Relaxed structures from a DFT study of these cases:
- MoO2Cl2 adsorbed on a full inhibitor layer of aniline (bound by aniline → C6H6N* + ½ H2; 3.7 per nm²) on bare Cu(110)
- the reaction [C6H6N]* + MoO2Cl2 → Cl* + [C6H6N]MoO2Cl at a full inhibitor layer of aniline (bound by aniline → C6H6N* + ½ H2; 3.7 per nm²) on bare Cu(110)
- the reaction MoO2Cl2 → MoO2Cl* + Cl* at a full inhibitor layer of aniline (bound by aniline → C6H6N* + ½ H2; 3.7 per nm²) on bare Cu(110)
- MoO2Cl2 adsorbed on a full inhibitor layer of aniline (bound by aniline → C6H6N* + ½ H2; 3.7 per nm²), less one molecule per cell, on bare Cu(110)
- the reaction MoO2Cl2 → MoO2Cl* + Cl* at a full inhibitor layer of aniline (bound by aniline → C6H6N* + ½ H2; 3.7 per nm²), less one molecule per cell, on bare Cu(110)

They can include metastable forms and reference structures, such as a clean host or a free molecule. Learned potentials proposed many of the starting structures, and made any amorphous part.

A slab (C24Cl2Cu72H24MoN4O2), relaxed in r2SCAN+rVV10 with the first 24 atoms held:
129
Lattice="10.07 0 0 0 10.6809 0 0 0 27.5" pbc="T T F"
Cu 1.259 1.78 6
Cu 3.776 1.78 6
Cu 6.294 1.78 6
Cu 8.811 1.78 6
Cu 1.259 5.34 6
Cu 3.776 5.34 6
Cu 6.294 5.34 6
Cu 8.811 5.34 6
Cu 1.259 8.901 6
Cu 3.776 8.901 6
Cu 6.294 8.901 6
Cu 8.811 8.901 6
Cu 0 0 7.259
Cu 2.518 0 7.259
Cu 5.035 0 7.259
Cu 7.552 0 7.259
Cu 0 3.56 7.259
Cu 2.518 3.56 7.259
Cu 5.035 3.56 7.259
Cu 7.552 3.56 7.259
Cu 0 7.121 7.259
Cu 2.518 7.121 7.259
Cu 5.035 7.121 7.259
Cu 7.552 7.121 7.259
Cu 1.257 1.786 8.48
Cu 3.772 1.789 8.481
Cu 6.298 1.792 8.478
Cu 8.814 1.785 8.485
Cu 1.256 5.343 8.484
Cu 3.775 5.342 8.486
Cu 6.296 5.34 8.49
Cu 8.813 5.345 8.494
Cu 1.259 8.899 8.499
Cu 3.771 8.892 8.49
Cu 6.298 8.887 8.487
Cu 8.812 8.896 8.479
Cu 5.033 0.006 9.706
Cu 2.52 0.01 9.777
Cu 2.513 3.57 9.767
Cu 5.04 3.566 9.775
Cu 7.557 3.577 9.779
Cu 10.068 3.575 9.783
Cu 0.006 7.115 9.785
Cu 2.518 7.117 9.792
Cu 5.027 7.116 9.774
Cu 7.555 7.101 9.794
Cu 7.551 10.675 9.755
Cu 10.067 10.675 9.772
Cu 8.812 8.869 10.949
Cu 1.251 1.759 10.954
Cu 3.774 1.821 10.991
Cu 6.305 1.766 10.967
Cu 8.804 1.81 10.989
Cu 3.786 5.293 11.011
Cu 1.258 5.362 11.01
Cu 6.288 5.36 11.011
Cu 1.279 8.927 11.041
Cu 3.759 8.939 10.992
Cu 6.282 8.889 10.999
Cu 8.815 5.316 11.064
Cu 5.045 0.012 12.084
Cu 7.546 0.012 12.203
Cu 0.004 0.058 12.243
Cu 2.501 3.605 12.237
Cu 0.039 7.124 12.228
Cu 5.001 7.113 12.231
Cu 2.525 0.079 12.274
Cu 0.011 3.487 12.267
Cu 5.052 3.507 12.265
Cu 7.552 3.525 12.266
Cu 2.552 7.089 12.26
Cu 7.501 7.122 12.266
N 8.816 10.237 13.661
H 3.443 1.732 13.766
N 1.315 3.288 13.78
N 6.283 3.655 13.8
N 3.779 7.473 13.769
H 3.817 8.477 13.917
H 5.932 1.016 13.977
H 6.261 4.628 14.087
C 8.81 8.891 14.058
H 3.357 4.897 14.213
C 10.02 8.167 14.172
H 0.881 8.722 14.161
C 2.602 1.287 14.298
C 7.601 8.193 14.267
H 6.67 8.751 14.265
H 8.656 0.19 14.439
H 1.047 4.026 14.43
C 10.016 6.784 14.438
C 1.455 2.089 14.494
C 8.801 6.104 14.608
H 0.889 6.278 14.62
C 7.599 6.816 14.552
H 8.799 5.042 14.822
H 6.656 6.353 14.825
C 6.29 1.472 14.904
C 6.491 2.858 14.93
H 3.739 10.271 14.94
C 2.792 0.112 15.036
C 3.944 6.809 14.99
C 3.695 5.435 15.095
C 0.517 1.663 15.444
H 9.704 2.27 15.625
C 6.545 0.686 16.019
H 6.385 10.294 15.967
C 1.839 10.37 15.953
C 6.921 3.425 16.142
C 4.378 7.49 16.14
H 4.574 8.557 16.088
C 0.711 0.485 16.155
H 7.043 4.5 16.217
H 3.665 3.702 16.347
C 3.869 4.767 16.298
H 1.979 9.457 16.519
O 0.599 4.593 16.588
H 10.036 0.183 16.883
C 6.997 1.257 17.204
C 7.172 2.638 17.255
C 4.552 6.816 17.341
O 1.23 7.211 17.275
C 4.3 5.451 17.432
Mo 0.503 5.78 17.797
H 7.189 0.642 18.074
H 7.504 3.113 18.172
H 4.884 7.366 18.214
Cl 8.385 6.2 18.251
H 4.441 4.927 18.368
Cl 1.415 5.043 19.735

A slab (C24Cl2Cu72H24MoN4O2), relaxed in r2SCAN+rVV10 with the first 24 atoms held:
129
Lattice="10.07 0 0 0 10.6809 0 0 0 27.5" pbc="T T F"
Cu 1.259 1.78 6
Cu 3.776 1.78 6
Cu 6.294 1.78 6
Cu 8.811 1.78 6
Cu 1.259 5.34 6
Cu 3.776 5.34 6
Cu 6.294 5.34 6
Cu 8.811 5.34 6
Cu 1.259 8.901 6
Cu 3.776 8.901 6
Cu 6.294 8.901 6
Cu 8.811 8.901 6
Cu 0 0 7.259
Cu 2.518 0 7.259
Cu 5.035 0 7.259
Cu 7.552 0 7.259
Cu 0 3.56 7.259
Cu 2.518 3.56 7.259
Cu 5.035 3.56 7.259
Cu 7.552 3.56 7.259
Cu 0 7.121 7.259
Cu 2.518 7.121 7.259
Cu 5.035 7.121 7.259
Cu 7.552 7.121 7.259
Cu 1.257 1.792 8.494
Cu 3.778 1.787 8.485
Cu 6.294 1.787 8.481
Cu 8.816 1.785 8.49
Cu 1.258 5.338 8.491
Cu 3.773 5.347 8.49
Cu 6.298 5.34 8.489
Cu 8.813 5.334 8.496
Cu 1.258 8.899 8.486
Cu 3.776 8.887 8.482
Cu 6.299 8.887 8.495
Cu 8.808 8.907 8.487
Cu 2.519 0.02 9.725
Cu 10.067 7.121 9.746
Cu 5.041 10.672 9.724
Cu 0.004 0.01 9.781
Cu 0.01 3.554 9.818
Cu 2.518 3.567 9.77
Cu 5.027 3.574 9.774
Cu 7.552 3.559 9.778
Cu 2.508 7.119 9.814
Cu 5.042 7.123 9.776
Cu 7.563 7.115 9.797
Cu 7.546 10.673 9.763
Cu 1.246 1.775 11.042
Cu 3.773 1.813 11.016
Cu 6.279 1.763 10.97
Cu 8.8 1.786 10.992
Cu 1.259 5.34 11.007
Cu 8.821 5.298 11.024
Cu 3.787 5.371 11.009
Cu 6.302 5.375 10.997
Cu 1.28 8.942 10.991
Cu 3.774 8.91 10.952
Cu 6.315 8.882 11.038
Cu 8.817 8.894 10.992
Cu 2.525 0.024 12.146
Cu 5.021 0.019 12.121
Cu 0.051 7.175 12.134
Cu 7.52 0.007 12.229
Cu 7.491 3.479 12.249
Cu 2.513 3.574 12.191
Cu 5.035 3.583 12.237
Cu 10.032 3.485 12.324
Cu 5.106 7.11 12.284
Cu 7.63 7.092 12.279
Cu 0.009 10.643 12.3
Cu 2.59 7.166 12.406
H 3.926 8.884 13.451
N 8.742 0.088 13.719
O 1.084 6.92 13.721
N 4.034 7.894 13.687
N 6.236 3.833 13.774
H 6.402 4.818 13.962
H 8.793 1.035 14.092
H 5.498 1.292 14.095
N 9.734 3.587 14.31
Cl 2.704 4.449 14.261
H 8.727 3.742 14.388
Cl 8.32 6.303 14.397
H 1.885 1.995 14.463
Mo 0.572 5.477 14.739
H 6.464 9.818 14.712
C 8.602 9.866 14.821
C 5.59 1.839 15.035
C 5.985 3.181 14.989
C 3.889 7.774 15.068
H 0.637 9.644 15.119
H 4.789 5.842 15.201
C 1.245 1.964 15.335
C 0.039 2.666 15.348
C 7.335 9.494 15.274
H 2.961 9.699 15.266
C 9.723 9.394 15.499
C 4.32 6.64 15.759
C 3.302 8.816 15.801
C 5.33 1.212 16.242
C 6.116 3.867 16.209
H 6.454 4.897 16.205
H 5.036 0.17 16.251
O 0.723 5.744 16.378
C 7.189 8.741 16.431
H 2.622 0.792 16.462
C 1.647 1.261 16.462
C 9.262 2.527 16.454
H 8.309 3.041 16.461
C 9.581 8.639 16.654
H 6.197 8.475 16.777
C 4.138 6.535 17.128
C 8.314 8.326 17.135
H 0.394 8.282 17.17
C 3.148 8.72 17.174
C 5.449 1.903 17.444
C 5.847 3.234 17.414
C 0.826 1.169 17.578
C 9.646 1.774 17.551
H 4.455 5.632 17.635
H 2.691 9.538 17.719
C 3.555 7.573 17.848
H 8.205 7.737 18.038
H 5.967 3.786 18.34
H 5.242 1.406 18.384
H 8.968 1.68 18.391
H 1.145 0.613 18.452
H 3.414 7.487 18.918

A slab (C24Cl2Cu72H24MoN4O2, net moment 0.9 μB), relaxed in r2SCAN+rVV10 with the first 24 atoms held:
129
Lattice="10.07 0 0 0 10.6809 0 0 0 27.5" pbc="T T F"
Cu 1.259 1.78 6
Cu 3.776 1.78 6
Cu 6.294 1.78 6
Cu 8.811 1.78 6
Cu 1.259 5.34 6
Cu 3.776 5.34 6
Cu 6.294 5.34 6
Cu 8.811 5.34 6
Cu 1.259 8.901 6
Cu 3.776 8.901 6
Cu 6.294 8.901 6
Cu 8.811 8.901 6
Cu 0 0 7.259
Cu 2.518 0 7.259
Cu 5.035 0 7.259
Cu 7.552 0 7.259
Cu 0 3.56 7.259
Cu 2.518 3.56 7.259
Cu 5.035 3.56 7.259
Cu 7.552 3.56 7.259
Cu 0 7.121 7.259
Cu 2.518 7.121 7.259
Cu 5.035 7.121 7.259
Cu 7.552 7.121 7.259
Cu 1.257 1.793 8.494
Cu 3.776 1.788 8.486
Cu 6.292 1.786 8.48
Cu 8.817 1.785 8.489
Cu 1.257 5.338 8.494
Cu 3.771 5.345 8.49
Cu 6.298 5.34 8.488
Cu 8.813 5.334 8.497
Cu 1.258 8.899 8.487
Cu 3.776 8.888 8.481
Cu 6.298 8.889 8.493
Cu 8.807 8.907 8.485
Cu 2.518 0.018 9.727
Cu 10.063 7.121 9.75
Cu 5.037 10.672 9.724
Cu 0.005 0.009 9.781
Cu 0.009 3.556 9.819
Cu 2.516 3.569 9.777
Cu 5.026 3.574 9.774
Cu 7.552 3.559 9.776
Cu 2.508 7.117 9.81
Cu 5.04 7.121 9.772
Cu 7.562 7.115 9.796
Cu 7.544 10.675 9.761
Cu 1.248 1.777 11.041
Cu 3.77 1.816 11.02
Cu 6.277 1.763 10.97
Cu 8.8 1.784 10.988
Cu 1.258 5.343 11.011
Cu 8.818 5.3 11.026
Cu 3.786 5.37 11.009
Cu 6.301 5.371 10.993
Cu 1.278 8.936 10.994
Cu 3.769 8.906 10.952
Cu 6.312 8.885 11.031
Cu 8.816 8.895 10.987
Cu 2.522 0.023 12.146
Cu 5.019 0.018 12.12
Cu 0.039 7.177 12.144
Cu 7.517 0.006 12.229
Cu 7.492 3.474 12.246
Cu 2.513 3.581 12.207
Cu 5.033 3.586 12.239
Cu 10.031 3.484 12.322
Cu 5.107 7.108 12.274
Cu 7.619 7.096 12.273
Cu 0.007 10.645 12.294
Cu 2.598 7.161 12.411
H 3.949 8.897 13.444
N 8.744 0.088 13.716
O 1.093 6.911 13.705
N 4.064 7.907 13.679
N 6.239 3.825 13.771
H 6.415 4.809 13.959
H 8.795 1.035 14.086
H 5.477 1.291 14.097
N 9.733 3.564 14.3
Cl 2.706 4.463 14.28
H 1.902 1.991 14.445
H 8.726 3.716 14.394
Cl 8.281 6.325 14.389
Mo 0.531 5.474 14.741
H 6.473 9.84 14.738
C 8.611 9.868 14.82
C 5.583 1.837 15.036
C 5.991 3.175 14.987
C 3.917 7.78 15.059
H 0.648 9.628 15.091
H 4.834 5.856 15.187
C 1.26 1.947 15.315
C 0.047 2.637 15.331
C 7.347 9.508 15.289
H 2.966 9.694 15.26
C 9.737 9.385 15.482
C 4.357 6.647 15.746
C 3.317 8.814 15.793
C 5.327 1.214 16.246
C 6.138 3.86 16.205
H 6.488 4.887 16.198
H 5.024 0.174 16.258
H 2.648 0.787 16.442
C 1.668 1.246 16.442
C 9.271 2.485 16.434
H 8.313 2.99 16.443
O 0.635 5.689 16.393
C 7.209 8.757 16.448
C 9.602 8.626 16.636
H 6.219 8.5 16.807
C 4.175 6.538 17.115
H 0.418 8.259 17.138
C 8.339 8.326 17.134
C 3.162 8.713 17.166
C 5.461 1.904 17.446
C 5.871 3.231 17.413
C 9.66 1.733 17.53
C 0.847 1.142 17.557
H 4.5 5.637 17.621
H 2.695 9.525 17.712
C 3.581 7.568 17.837
H 8.237 7.734 18.036
H 6.003 3.782 18.337
H 1.172 0.589 18.43
H 5.256 1.409 18.388
H 8.983 1.63 18.369
H 3.441 7.478 18.907

A slab (C24Cl2Cu72H24MoN4O2), relaxed in r2SCAN+rVV10 with the first 24 atoms held:
129
Lattice="10.07 0 0 0 10.6809 0 0 0 27.5" pbc="T T F"
Cu 1.259 1.78 6
Cu 3.776 1.78 6
Cu 6.294 1.78 6
Cu 8.811 1.78 6
Cu 1.259 5.34 6
Cu 3.776 5.34 6
Cu 6.294 5.34 6
Cu 8.811 5.34 6
Cu 1.259 8.901 6
Cu 3.776 8.901 6
Cu 6.294 8.901 6
Cu 8.811 8.901 6
Cu 0 0 7.259
Cu 2.518 0 7.259
Cu 5.035 0 7.259
Cu 7.552 0 7.259
Cu 0 3.56 7.259
Cu 2.518 3.56 7.259
Cu 5.035 3.56 7.259
Cu 7.552 3.56 7.259
Cu 0 7.121 7.259
Cu 2.518 7.121 7.259
Cu 5.035 7.121 7.259
Cu 7.552 7.121 7.259
Cu 1.257 1.791 8.479
Cu 3.775 1.792 8.477
Cu 6.296 1.789 8.481
Cu 8.814 1.785 8.474
Cu 1.259 5.342 8.486
Cu 3.777 5.336 8.498
Cu 6.296 5.341 8.49
Cu 8.81 5.354 8.494
Cu 1.258 8.891 8.492
Cu 3.772 8.889 8.48
Cu 6.292 8.888 8.479
Cu 8.816 8.89 8.477
Cu 2.51 0.012 9.747
Cu 5.033 0.001 9.744
Cu 7.554 10.665 9.732
Cu 2.514 3.572 9.785
Cu 5.05 3.569 9.791
Cu 7.553 3.584 9.775
Cu 10.064 3.59 9.76
Cu 0.016 7.103 9.792
Cu 2.512 7.092 9.795
Cu 5.029 7.108 9.771
Cu 7.544 7.121 9.796
Cu 0.004 10.678 9.775
Cu 8.788 1.803 10.946
Cu 3.762 8.918 10.938
Cu 6.301 1.745 10.978
Cu 1.248 1.789 10.978
Cu 3.791 1.809 10.962
Cu 3.791 5.281 11.045
Cu 6.284 5.382 11.025
Cu 8.79 5.372 11.046
Cu 1.271 8.913 11.019
Cu 6.279 8.911 11.002
Cu 8.825 8.87 10.955
Cu 1.269 5.325 11.06
Cu 7.588 10.676 12.15
Cu 2.499 0.048 12.176
Cu 5.03 0.01 12.189
Cu 10.061 0.091 12.235
Cu 7.516 3.542 12.229
Cu 10.006 3.546 12.167
Cu 5.006 7.145 12.23
Cu 2.542 3.5 12.26
Cu 5.073 3.475 12.299
Cu 0.046 7.131 12.251
Cu 2.558 7.085 12.262
Cu 7.506 7.178 12.293
N 3.784 7.553 13.735
N 6.338 3.733 13.817
N 8.998 10.366 13.836
H 3.771 8.564 13.852
O 9.693 3.133 14.048
Cl 3.708 0.099 14.073
H 6.165 1.105 14.1
H 6.287 4.717 14.058
C 8.896 9.024 14.144
O 2.458 3.119 14.19
C 0.012 8.241 14.202
H 0.967 8.757 14.199
H 8.295 0.258 14.307
H 3.732 4.97 14.26
C 7.658 8.363 14.332
C 10.024 6.856 14.445
H 6.74 8.944 14.354
C 8.783 6.219 14.602
H 0.876 6.309 14.624
C 7.609 6.98 14.572
H 8.74 5.154 14.782
H 6.65 6.538 14.829
C 6.54 1.603 14.989
C 6.644 2.999 14.966
C 4.013 6.963 14.982
Mo 0.985 2.851 15.091
C 3.969 5.573 15.127
H 0.177 0.467 15.255
N 0.871 1.05 15.748
H 4.336 8.825 16.026
C 6.854 0.872 16.127
C 7.066 3.631 16.149
C 4.321 7.743 16.11
H 6.73 10.474 16.122
H 7.114 4.713 16.191
C 4.226 4.976 16.35
H 4.194 3.895 16.425
C 1.585 0.392 16.742
H 0.269 9.37 16.759
H 3.1 1.917 16.926
Cl 0.868 4.157 16.94
C 1.147 9.825 17.206
C 2.726 0.972 17.308
C 7.305 1.509 17.279
C 7.4 2.897 17.277
C 4.593 7.132 17.327
C 4.548 5.749 17.462
H 7.565 0.937 18.162
H 7.738 3.421 18.164
H 4.836 7.753 18.181
C 1.82 9.195 18.24
C 3.39 0.334 18.342
H 4.762 5.279 18.414
H 1.474 8.23 18.59
H 4.271 0.797 18.77
C 2.933 9.792 18.822
H 3.448 9.301 19.639

A slab (C24Cl2Cu72H24MoN4O2, net moment 0.8 μB), relaxed in r2SCAN+rVV10 with the first 24 atoms held:
129
Lattice="10.07 0 0 0 10.6809 0 0 0 27.5" pbc="T T F"
Cu 1.259 1.78 6
Cu 3.776 1.78 6
Cu 6.294 1.78 6
Cu 8.811 1.78 6
Cu 1.259 5.34 6
Cu 3.776 5.34 6
Cu 6.294 5.34 6
Cu 8.811 5.34 6
Cu 1.259 8.901 6
Cu 3.776 8.901 6
Cu 6.294 8.901 6
Cu 8.811 8.901 6
Cu 0 0 7.259
Cu 2.518 0 7.259
Cu 5.035 0 7.259
Cu 7.552 0 7.259
Cu 0 3.56 7.259
Cu 2.518 3.56 7.259
Cu 5.035 3.56 7.259
Cu 7.552 3.56 7.259
Cu 0 7.121 7.259
Cu 2.518 7.121 7.259
Cu 5.035 7.121 7.259
Cu 7.552 7.121 7.259
Cu 1.257 1.79 8.477
Cu 3.776 1.791 8.476
Cu 6.296 1.789 8.481
Cu 8.814 1.785 8.475
Cu 1.259 5.343 8.485
Cu 3.777 5.337 8.495
Cu 6.297 5.34 8.492
Cu 8.81 5.353 8.495
Cu 1.258 8.891 8.492
Cu 3.774 8.889 8.481
Cu 6.294 8.888 8.481
Cu 8.814 8.89 8.48
Cu 2.511 0.01 9.746
Cu 5.037 0.001 9.744
Cu 7.553 10.667 9.739
Cu 2.514 3.573 9.782
Cu 5.049 3.569 9.79
Cu 7.554 3.584 9.779
Cu 10.067 3.59 9.766
Cu 0.015 7.104 9.794
Cu 2.513 7.094 9.793
Cu 5.031 7.105 9.772
Cu 7.544 7.117 9.799
Cu 0.004 10.676 9.774
Cu 8.792 1.807 10.945
Cu 3.764 8.916 10.938
Cu 6.305 1.748 10.979
Cu 1.25 1.787 10.969
Cu 3.794 1.808 10.956
Cu 3.79 5.281 11.039
Cu 6.285 5.374 11.026
Cu 8.792 5.367 11.048
Cu 1.27 8.911 11.02
Cu 6.28 8.91 11.003
Cu 8.823 8.868 10.956
Cu 1.269 5.328 11.054
Cu 2.498 0.048 12.176
Cu 5.032 0.012 12.186
Cu 7.591 0.001 12.165
Cu 0.003 0.1 12.236
Cu 2.537 3.499 12.248
Cu 10.019 3.545 12.182
Cu 5.003 7.138 12.231
Cu 5.072 3.474 12.301
Cu 7.526 3.54 12.252
Cu 0.041 7.128 12.256
Cu 2.553 7.082 12.262
Cu 7.503 7.165 12.296
N 3.779 7.551 13.73
N 6.321 3.746 13.817
H 3.765 8.564 13.839
N 8.924 10.367 13.764
O 9.616 3.141 14.032
Cl 3.717 0.086 14.06
H 6.152 1.121 14.086
O 2.512 3.094 14.139
H 6.268 4.73 14.058
C 8.852 9.026 14.121
C 10.048 8.264 14.199
H 0.927 8.792 14.188
H 8.344 0.294 14.346
H 3.709 4.97 14.288
C 7.624 8.355 14.323
H 6.7 8.926 14.337
C 10.01 6.88 14.456
C 8.776 6.229 14.616
H 0.867 6.346 14.648
C 7.592 6.974 14.58
H 8.75 5.164 14.808
H 6.639 6.524 14.842
C 6.523 1.614 14.98
Mo 0.992 2.84 14.997
C 6.623 3.009 14.967
C 4.002 6.973 14.985
C 3.951 5.585 15.145
H 0.278 0.423 15.196
N 0.932 1.033 15.693
H 4.32 8.848 16.009
C 6.842 0.876 16.111
C 4.304 7.767 16.104
H 6.716 10.478 16.099
C 7.044 3.636 16.152
H 7.095 4.717 16.199
C 4.2 5.002 16.376
H 4.157 3.924 16.466
C 1.595 0.412 16.744
H 0.251 9.412 16.795
H 3.133 1.911 16.902
Cl 0.862 4.053 16.921
C 1.13 9.866 17.239
C 2.737 0.988 17.312
C 7.295 1.507 17.265
C 7.385 2.896 17.273
C 4.568 7.17 17.33
C 4.519 5.788 17.479
H 7.563 0.931 18.142
H 7.728 3.413 18.161
H 4.804 7.801 18.179
C 1.777 9.254 18.301
C 3.374 0.369 18.374
H 4.724 5.329 18.439
H 1.409 8.305 18.672
H 4.258 0.828 18.801
C 2.893 9.847 18.882
H 3.387 9.37 19.719

A slab (C18ClCu72H18N3), relaxed in r2SCAN+rVV10 with the first 24 atoms held:
112
Lattice="10.07 0 0 0 10.6809 0 0 0 27.5" pbc="T T F"
Cu 1.259 1.78 6
Cu 3.776 1.78 6
Cu 6.294 1.78 6
Cu 8.811 1.78 6
Cu 1.259 5.34 6
Cu 3.776 5.34 6
Cu 6.294 5.34 6
Cu 8.811 5.34 6
Cu 1.259 8.901 6
Cu 3.776 8.901 6
Cu 6.294 8.901 6
Cu 8.811 8.901 6
Cu 0 0 7.259
Cu 2.518 0 7.259
Cu 5.035 0 7.259
Cu 7.552 0 7.259
Cu 0 3.56 7.259
Cu 2.518 3.56 7.259
Cu 5.035 3.56 7.259
Cu 7.552 3.56 7.259
Cu 0 7.121 7.259
Cu 2.518 7.121 7.259
Cu 5.035 7.121 7.259
Cu 7.552 7.121 7.259
Cu 1.253 1.789 8.482
Cu 3.778 1.788 8.482
Cu 6.296 1.783 8.477
Cu 8.811 1.781 8.487
Cu 1.257 5.341 8.486
Cu 3.776 5.342 8.482
Cu 6.297 5.344 8.486
Cu 8.81 5.347 8.491
Cu 1.254 8.892 8.492
Cu 3.778 8.893 8.489
Cu 6.294 8.896 8.495
Cu 8.812 8.897 8.479
Cu 2.518 0.006 9.716
Cu 5.032 0.007 9.764
Cu 2.51 3.564 9.77
Cu 5.043 3.566 9.763
Cu 7.554 3.572 9.776
Cu 10.065 3.574 9.777
Cu 0.002 7.105 9.787
Cu 2.52 7.119 9.777
Cu 5.031 7.119 9.782
Cu 7.548 7.118 9.792
Cu 0.003 10.673 9.775
Cu 7.556 10.667 9.765
Cu 6.309 1.746 10.955
Cu 1.249 1.766 10.978
Cu 3.779 1.816 10.996
Cu 8.815 1.792 10.992
Cu 3.77 5.301 10.998
Cu 1.257 5.353 11.013
Cu 6.292 5.373 11.008
Cu 1.273 8.894 11.015
Cu 3.788 8.937 10.99
Cu 6.276 8.915 11.033
Cu 8.816 8.866 10.954
Cu 8.798 5.326 11.053
Cu 2.519 0.017 12.107
Cu 7.58 0.006 12.232
Cu 5.047 0.058 12.239
Cu 7.53 3.498 12.237
Cu 10.047 3.54 12.236
Cu 2.498 3.554 12.237
Cu 5.048 3.597 12.215
Cu 0.039 7.113 12.248
Cu 2.546 7.092 12.234
Cu 0.035 0.023 12.26
Cu 4.998 7.104 12.252
Cu 7.505 7.126 12.261
N 8.855 10.196 13.69
H 4.198 1.662 13.768
N 6.235 3.335 13.766
N 3.764 7.476 13.765
H 3.718 8.479 13.916
Cl 1.208 3.3 14.122
H 4.095 4.883 14.127
C 8.841 8.843 14.086
C 10.047 8.119 14.239
H 0.911 8.672 14.221
H 6.699 8.708 14.243
C 7.624 8.142 14.257
C 5.042 1.302 14.357
H 6.493 4.121 14.356
H 8.701 0.145 14.473
C 6.143 2.169 14.531
C 10.036 6.739 14.528
C 7.615 6.767 14.56
C 8.82 6.064 14.677
H 0.899 6.213 14.707
H 6.664 6.287 14.776
H 8.827 5.003 14.896
C 3.716 6.806 14.992
H 4 10.244 15.032
C 4.904 0.152 15.136
C 3.921 5.423 15.053
C 7.09 1.829 15.508
H 7.947 2.48 15.658
C 5.863 10.498 16.083
C 3.458 7.486 16.193
H 3.266 8.554 16.174
C 6.948 0.674 16.267
H 4.039 3.671 16.269
C 3.887 4.745 16.262
H 5.753 9.604 16.684
H 7.695 0.439 17.019
C 3.646 5.43 17.45
C 3.427 6.803 17.402
H 3.224 7.352 18.315
H 3.619 4.902 18.394

A slab (C18Cl2Cu72H18MoN3O2), relaxed in r2SCAN+rVV10 with the first 24 atoms held:
116
Lattice="10.07 0 0 0 10.6809 0 0 0 25" pbc="T T F"
Cu 1.259 1.78 6
Cu 3.776 1.78 6
Cu 6.294 1.78 6
Cu 8.811 1.78 6
Cu 1.259 5.34 6
Cu 3.776 5.34 6
Cu 6.294 5.34 6
Cu 8.811 5.34 6
Cu 1.259 8.901 6
Cu 3.776 8.901 6
Cu 6.294 8.901 6
Cu 8.811 8.901 6
Cu 0 0 7.259
Cu 2.518 0 7.259
Cu 5.035 0 7.259
Cu 7.552 0 7.259
Cu 0 3.56 7.259
Cu 2.518 3.56 7.259
Cu 5.035 3.56 7.259
Cu 7.552 3.56 7.259
Cu 0 7.121 7.259
Cu 2.518 7.121 7.259
Cu 5.035 7.121 7.259
Cu 7.552 7.121 7.259
Cu 1.257 1.792 8.476
Cu 3.78 1.792 8.478
Cu 6.296 1.788 8.508
Cu 8.808 1.785 8.48
Cu 1.252 5.347 8.492
Cu 3.779 5.341 8.486
Cu 6.296 5.342 8.485
Cu 8.81 5.35 8.495
Cu 1.257 8.885 8.492
Cu 3.774 8.885 8.471
Cu 6.3 8.891 8.485
Cu 8.812 8.889 8.486
Cu 2.514 0 9.736
Cu 5.035 10.679 9.729
Cu 2.516 3.584 9.763
Cu 5.045 3.57 9.783
Cu 7.55 3.582 9.769
Cu 10.066 3.597 9.794
Cu 0.001 7.115 9.807
Cu 2.52 7.103 9.786
Cu 5.04 7.107 9.768
Cu 7.55 7.096 9.804
Cu 0 10.665 9.758
Cu 7.551 10.674 9.776
Cu 1.237 1.775 10.943
Cu 8.829 1.801 10.941
Cu 3.76 8.925 10.946
Cu 3.756 1.794 10.955
Cu 6.289 1.766 11.034
Cu 3.786 5.307 11.025
Cu 1.266 5.378 11.045
Cu 1.263 8.902 11.016
Cu 6.303 8.895 10.99
Cu 8.8 8.884 10.977
Cu 6.293 5.336 11.052
Cu 8.834 5.346 11.074
Cu 4.999 10.65 12.129
Cu 2.448 0.045 12.162
Cu 10.04 0.039 12.217
Cu 7.574 3.538 12.188
Cu 2.503 3.558 12.211
Cu 5.029 7.123 12.214
Cu 7.531 0.123 12.297
Cu 0.03 3.488 12.305
Cu 5.022 3.518 12.256
Cu 2.576 7.136 12.275
Cu 7.533 7.125 12.28
Cu 0.063 7.15 12.294
H 2.982 1.264 13.693
N 3.836 7.604 13.725
N 8.787 10.318 13.723
N 1.419 3.414 13.814
H 3.948 8.61 13.828
O 5.023 10.651 14.033
Mo 6.018 1.447 14.137
O 4.937 2.807 14.077
C 8.82 8.962 14.106
C 7.629 8.213 14.247
H 6.682 8.743 14.242
H 0.894 8.884 14.241
Cl 8.069 2.948 14.277
H 1.224 4.27 14.325
H 3.537 5.023 14.258
C 10.054 8.297 14.274
C 2.192 1.182 14.446
H 9.006 0.262 14.499
C 7.682 6.837 14.556
C 0.033 6.931 14.599
C 1.414 2.33 14.693
C 8.918 6.204 14.731
H 6.763 6.295 14.762
H 0.995 6.479 14.828
H 8.943 5.157 14.997
C 4.061 6.983 14.961
C 3.873 5.604 15.111
H 2.835 9.94 15.135
C 2.173 0.096 15.319
C 0.665 2.352 15.881
H 4.691 8.792 15.959
H 0.095 3.24 16.128
C 4.515 7.725 16.064
Cl 6.719 0.915 16.292
C 4.139 4.98 16.321
C 1.359 0.105 16.442
H 4.001 3.908 16.403
C 0.621 1.253 16.725
H 1.338 9.935 17.111
C 4.774 7.092 17.272
C 4.591 5.719 17.411
H 0.009 1.299 17.617
H 5.133 7.68 18.109
H 4.802 5.23 18.353
